Si hopping along Si³⁺-O-Si⁴⁺ at a Si(110)/SiO2 interface, model C (across 13: Si-O-Si 136°) at +3.2% strain
functional: PET-MAD (a learned potential)
formation energy relative to the atom in crystalline Si: 2.69 eV
energy change in the hop: -0.0537 eV

single phosphorus diffusion step along Si⁰–Si³⁺–O in (110) Si–SiO₂ interface structure C (entry 40 with Si–Si = 2.34 Å and Si–O–Si = 140°)
functional: HSE06 (VASP, on a learned potential's structure)
formation energy relative to the atom in crystalline Si: 2.58 eV
energy change in the hop: 0.933 eV